## Y₂Au₂ZnHg₂ [Cm, No. 8]
DFT (LDA) results
remark: doubtful: it includes the strain energy of another functional's geometry
formation energy from the elements: -0.65 eV/atom

## Nb₆BiSb [Pm3̄, No. 200]
MS2 results
remark: doubtful: it includes the strain energy of another functional's geometry
energy of mixing ΔE_mix (reference states: Nb₃Bi and Nb₃Sb, both in space group Pm3̄n): 3.218 meV per atom

## CsAlCl4 [Pnma], (100) surface, 5.8 Å film
DFT-PBEsol results
IP: 7.50 eV

## Sc8C5 [C2/m], Zr substituting for Sc (site 2 of 3), 1 in 16
DFT-HSE06 results
energy of substitution: -0.10 eV